First-principles data

ScPd6Sb (P4/mmm) / DFT (PBEsol) / incompressibility 175 GPa
hexagonal PdIrGe (No. 189) / SevenNet-l3i5 (machine-learned potential) / incompressibility 179 GPa
orthorhombic AlAg₂Sr₂ (No. 71) / hybrid DFT (HSE06) / incompressibility 37 GPa
cubic Mg₄SiGeO₈ (No. 216) / PET-MAD-S 1.6 (machine-learned potential) / incompressibility 172 GPa
tetragonal KRb₃Se₂ (No. 115) / DFT (PBEsol) / incompressibility 16 GPa
trigonal Zn₂MgPd₉ (No. 164) / DFT (PBEsol) / incompressibility 173 GPa
cubic Al₈AuPt₃ (No. 221) / PET-MAD-S 1.6 (machine-learned potential) / incompressibility 115 GPa
NiAu2 (I4/mmm) / PET-OMat-S (machine-learned potential) / incompressibility 150 GPa
MgZnCdSe3 (P1) / DFT (r2SCAN) / incompressibility 55 GPa
orthorhombic Cd₃MgSe₂S₂ (No. 35) / MACE-MPA-0 (machine-learned potential) / incompressibility 46 GPa
tetragonal ScLuO₂S (No. 99) / DFT (PBEsol) / incompressibility 108 GPa
Ba2In6BiSb (Amm2) / PET-OMat-S (machine-learned potential) (remark: doubtful: it relaxed to a cell whose proportions differ from the given one's by over 8%) / incompressibility 30 GPa
tetragonal Ti₂ZrYP₂ (No. 107) / PET-OMat-S (machine-learned potential) / incompressibility 117 GPa
orthorhombic AgAlMo₅Ti (No. 25) / DFT (PBEsol) / incompressibility 218 GPa
rhombohedral Pt₂Ti₂GeSi (No. 160) / MACE-MPA-0 (machine-learned potential) / incompressibility 170 GPa
rhombohedral Pb₂Pt₂Pd (No. 166) / DFT (PBEsol) / incompressibility 120 GPa
Sc3AlPb (Pm-3m) / DFT (LDA) / incompressibility 54 GPa
trigonal ZrHf₂S₄Se₂ (No. 156) / rVV10 / incompressibility 38 GPa
trigonal Pb₂Co₂ZrLa (No. 164) / MACE-MPA-0 (machine-learned potential) / incompressibility 89 GPa
tetragonal Mg₅AgLa (No. 123) / DFT (PBEsol) / incompressibility 41 GPa
triclinic GaB₄AsP₃Sb (No. 1) / DFT (PBEsol) / incompressibility 129 GPa
rhombohedral CdGeIn₄O₈ (No. 160) / DFT (r2SCAN) / incompressibility 114 GPa
rhombohedral YBaB₂O₆ (No. 148) / DFT (PBEsol) / incompressibility 78 GPa
tetragonal Cu₂Mo (No. 139) / vdW-DF-C09 / incompressibility 208 GPa